{"compound": "tetragonal BaSrCa8", "space_group": "P4/m", "system": "(110) facet, 6.2 Å film", "method": "PET-OMAD-S (machine-learned potential)", "surface energy [J/m2]": 0.49}
{"compound": "NaCl-type scandium monoselenide", "system": "(001) facet, 10.8 Å film", "method": "DFT-r2SCAN", "remark": "doubtful: it includes the strain energy of another functional's geometry", "surface energy [J/m2]": 0.32}
{"compound": "Ru", "space_group": "Fm-3m", "system": "(111) surface, 15.4 Å film", "method": "WC", "remark": "doubtful: it includes the strain energy of another functional's geometry", "surface energy [J/m2]": 2.67}
{"compound": "L10 NiFe", "system": "(101) facet, 8.2 Å film", "method": "SevenNet-0 (machine-learned potential)", "surface energy [J/m2]": 1.74}
{"compound": "trigonal CdZnSSe", "space_group": "P3m1", "system": "(11-20) facet, 6.2 Å film", "method": "PET-OMat-S (machine-learned potential)", "surface energy [J/m2]": 0.30}
{"compound": "orthorhombic Ge2N2O", "space_group": "Cmc21", "system": "(010) facet, 11.7 Å film", "method": "PBE+D3(BJ)", "remark": "doubtful: it includes the strain energy of another functional's geometry", "surface energy [J/m2]": 1.65}
{"compound": "tetragonal Sr2ZrTiO6", "space_group": "I4/m", "system": "(100) facet, 11.2 Å film", "method": "rigid-ion Morse (force field)", "surface energy [J/m2]": 1.73}
{"compound": "FeSi-type rhenium monosilicide", "system": "(001) facet, 4.8 Å film", "method": "DFT-PBEsol", "surface energy [J/m2]": 2.22}
{"compound": "monoclinic WMo5", "space_group": "C2/m", "system": "(100) facet, 3.8 Å film", "method": "SevenNet-0 (machine-learned potential)", "surface energy [J/m2]": 3.03}
{"compound": "hexagonal silicon carbide", "space_group": "P63/mmc", "system": "(10-10) facet, 12.4 Å film", "method": "DFT-PBE", "remark": "doubtful: it includes the strain energy of another functional's geometry", "surface energy [J/m2]": 2.97, "experimental value": "SiC (hexagonal, P63mc): mean surface energy = 3 J/m²"}
{"compound": "rhombohedral Ca2P", "space_group": "R-3m", "system": "(10-11) facet, 3.5 Å film", "method": "PET-MAD-S 1.6 (machine-learned potential)", "surface energy [J/m2]": 0.61}
{"compound": "B20 iron monosilicide", "system": "(001) facet, 8.8 Å film", "method": "PET-OMat-S (machine-learned potential)", "surface energy [J/m2]": 2.22}
{"compound": "FeB-type titanium monosilicide", "space_group": "Pnma", "system": "(001) facet, 12.4 Å film", "method": "optB88-vdW", "remark": "doubtful: it includes the strain energy of another functional's geometry", "surface energy [J/m2]": 2.56}
{"compound": "delafossite PdCoO2", "space_group": "R-3m", "system": "(11-20) surface, 4.2 Å film", "method": "PET-MAD-S 1.6 (machine-learned potential)", "surface energy [J/m2]": 2.01}
{"compound": "tetragonal ZrWTe8", "space_group": "P422", "system": "(100) facet, 19.4 Å film", "method": "PET-OMat-S (machine-learned potential)", "surface energy [J/m2]": 0.06}
{"compound": "C54 titanium digermanide", "system": "(100) facet, 6.3 Å film", "method": "DFT-PBEsol", "surface energy [J/m2]": 1.83}
{"compound": "Be3ZnS2Se2", "space_group": "R3m", "system": "(11-20) surface, 3.6 Å film", "method": "WC", "remark": "doubtful: it includes the strain energy of another functional's geometry", "surface energy [J/m2]": 0.47}
{"compound": "ZnSnO3", "space_group": "C2/m", "system": "(100) surface, 10.4 Å film", "method": "PBE+D3", "remark": "doubtful: it includes the strain energy of another functional's geometry", "surface energy [J/m2]": 1.13}
{"compound": "tetragonal lanthanum niobate", "space_group": "I41/a", "system": "(001) facet, 5.7 Å film", "method": "DFT-PBEsol", "surface energy [J/m2]": 0.70}
{"compound": "trigonal SnPbSSe", "space_group": "P3m1", "system": "(11-20) facet, 6.1 Å film", "method": "DFT-PBEsol", "surface energy [J/m2]": 0.39}
{"compound": "hexagonal AlVC2", "space_group": "P63mc", "system": "(10-10) facet, 11.4 Å film", "method": "DFT (LDA)", "remark": "doubtful: it includes the strain energy of another functional's geometry", "surface energy [J/m2]": 2.13}
{"compound": "trigonal MgHgZnTe3", "space_group": "P3m1", "system": "(11-20) facet, 6.7 Å film", "method": "DFT-PBE", "remark": "doubtful: it includes the strain energy of another functional's geometry", "surface energy [J/m2]": 0.28}
{"compound": "monoclinic LiAsSe2", "space_group": "C2/m", "system": "(110) facet, 5.4 Å film", "method": "MACE-MPA-0 (machine-learned potential)", "surface energy [J/m2]": 0.08}
{"compound": "trigonal CoNiCu2Al6", "space_group": "P3m1", "system": "(11-20) facet, 4.0 Å film", "method": "DFT-r2SCAN", "remark": "doubtful: it includes the strain energy of another functional's geometry", "surface energy [J/m2]": 1.69}